Simulation summary

When Ba₂CaRuS₆ in I4/m, No. 87 is calculated with MACE-MPA-0 (machine-learned potential) (remark: without LO-TO splitting), the highest zone-center phonon is 304 cm-1.

When Mn₄C in Pm3̄m, No. 221 is calculated with HSE (remark: doubtful), the bulk modulus is 78 GPa.

We ran HSE on CoIr₂In₃ in P3̄m1, No. 164 (fixed CoNi₂In₃ cell) and found that its calculated band gap is 0.0 eV.

We ran r²SCAN on Sc₄In₃N₇ in I4/mmm, No. 139 (under biaxial strain of +0.5% in the (001) plane) and found that its lattice constant a is 3.251 Å, its lattice constant c is 32.00 Å, its density is 6.109 g/cm³, its mean distance to the nearest neighbour is 2.243 Å, its shortest distance from Sc to its first shell of neighbours is 2.203 Å and its longest distance from Sc to its first shell of neighbours is 2.300 Å.

When P in Pm-3m is calculated with v2-sregTM, the reflectance at 589 nm is 81.49 %, the refractive index at 589 nm is 1.239, the extinction coefficient at 589 nm is 4.666, the refractive index at 193 nm is 2.010 and the extinction coefficient at 193 nm is 3.247. Measurements on P (white, I-43m) find a refractive index of 2.144 (at 589 nm, 298 K).

When Sn2Ta2SSe7 in P3m1 (+0.8% biaxial strain in the (0001) plane) is calculated with HSE06+D3(BJ), the calculated band gap is 0.0 eV.

When AgCuS in Cmcm (-1% biaxial strain in the (001) plane) is calculated with SevenNet-0 (machine-learned potential), the energy relative to the unstrained cell is 1.569 meV/atom and the mean in-plane stress, positive in tension is -1.333 GPa.

When Ag₂GeSSe₂ in Cmc2₁, No. 36 is calculated with sX-LDA, the calculated band gap is 1.0 eV.

When AlWTiHf₂N₅ in Imm2, No. 44 (+2% axial strain in the [010] direction) is calculated with r²SCAN, the longest distance from Hf to its first shell of neighbours is 2.297 Å and the mean transverse strain is -0.391 %.

We ran RPA@r²SCAN on VAl₂Mo₂C₅ in R3m, No. 160 and found that its formation energy is 0.0 eV/atom.

When C₁₆H₂₂N₂O₄S in P1, No. 1 (at 2 GPa) is calculated with r²SCAN+D3(BJ), the hole mass (harmonic mean over directions) is 1.042 m_e.

We ran HSE on SnBrI in Pnma, No. 62 (under biaxial strain of +1.5% in the (001) plane) and found that its calculated band gap is 3.0 eV.

We ran PET-OMat-S (machine-learned potential) on SrAu2 in P6/mmm and found that its bulk modulus is 46 GPa.

We ran HSE on Fe₆Al₅Ga₃ in Pm, No. 6 (remark: doubtful: it includes the strain energy of another functional's geometry) and found that its formation energy is 0.0 eV/atom.

When Zr₃PdNi₃As₄ in Pm, No. 6 is calculated with SOGGA, the calculated band gap is 0.0 eV.

We ran r²SCAN on RuCo₂Al₃ in P4/mmm, No. 123 and found that its density of states within about 0.2 eV of the Fermi level is 0.335 states/eV per atom.

When Ba5SrLa2In8 in I4/mmm (-1% biaxial strain in the (100) plane) is calculated with HSE03, the calculated band gap is 0.0 eV.

When LaCoSb₂ in P4/nmm, No. 129 is calculated with PBEsol+DMFT, the largest lasting moment of a d shell in the paramagnet is 0.618 μB, the largest instantaneous moment of a d shell is 1.480 μB and the mass enhancement of the quasiparticles is 2.109.

When PuGa in R-3m is calculated with LDA (remark: not the ground state; doubtful: it relaxed to a cell whose proportions differ from the given one's by over 8%), the volume is 16 Å³/atom.

We ran GGA-PBEsol on NpRh₂Ge₂ in I4/mmm, No. 139 (+4.5% axial strain in the [001] direction) and found that its density of states within about 0.2 eV of the Fermi level is 1.721 states/eV per atom, its spin polarisation near the Fermi level is 72.30 %, its largest spin moment on one atom is 3.663 μB, its energy relative to the unstrained cell is 17.39 meV/atom and its uniaxial stress, positive in tension is 7.048 GPa.

We ran BEEF-vdW on Y₂Sc₂BiS₃ in Cmmm, No. 65 and found that its volume is 22 Å³/atom.

We ran r²SCAN+rVV10 on BiAs₂InSe₂Te₄ in Pm, No. 6 (under biaxial strain of -3% in the (001) plane) and found that its volume is 28 Å³/atom.

We ran GGA-PBEsol on Ni₄GaGe₃ in R3, No. 146 and found that its density of states within about 0.2 eV of the Fermi level is 0.490 states/eV per atom.

When Ba₂CuH₆ in I4/mmm, No. 139 is calculated with r²SCAN, the density of states within about 0.2 eV of the Fermi level is 0.148 states/eV per atom.

When In₇Te in Fm3̄m, No. 225 (+1.6% axial strain in the [111] direction) is calculated with GGA-PBEsol (remark: doubtful: the k-mesh, or the interpolation on it, may be too coarse), the volume is 27 Å³/atom.

When RhCo₆ in C2/m, No. 12 (+1.5% biaxial (001) strain at constant perpendicular cell length) is calculated with GGA-PBEsol, the density of states within about 0.2 eV of the Fermi level is 1.245 states/eV per atom, the spin polarisation near the Fermi level is -57.70 %, the largest spin moment on one atom is 1.712 μB, the energy relative to the unstrained cell is 7.738 meV/atom and the mean in-plane stress, positive in tension is 7.658 GPa.

When Cu₅AgP in P4/mmm, No. 123 is calculated with PET-OMat-S (machine-learned potential), the volume is 14 Å³/atom.

When B2 MoW in Pm-3m is calculated with HSE12s (remark: without LO-TO splitting), the highest zone-center phonon is 194 cm-1.

When WIr2Co in I4/mmm is calculated with GGA-PBEsol, the density of states within about 0.2 eV of the Fermi level is 0.808 states/eV per atom, the mean Fermi velocity is 3.764 10⁵ m/s, the spin polarisation near the Fermi level is -11.60 %, the shear modulus (Hill average) is 182.3 GPa, the Young's modulus (Hill average) is 463.1 GPa and the largest spin moment on one atom is 1.177 μB.

We ran PET-OMAD-S (machine-learned potential) on ZnRhTe in F-43m and found that its volume is 19 Å³/atom.

We ran GGA-PBEsol on Ti₅RuFe₄ in P4/mmm, No. 123 and found that its lattice constant a is 2.946 Å, its lattice constant c is 14.69 Å, its density is 7.343 g/cm³ and its mean distance to the nearest neighbour is 2.543 Å.

When Zr₅B₄ in R3̄m, No. 166 is calculated with r²SCAN, the density is 5.722 g/cm³, the mean distance to the nearest neighbour is 2.410 Å, the lattice constant a is 3.488 Å, the lattice constant c is 41.26 Å and the mean distance from the B site to its 6 nearest neighbours is 2.443 Å.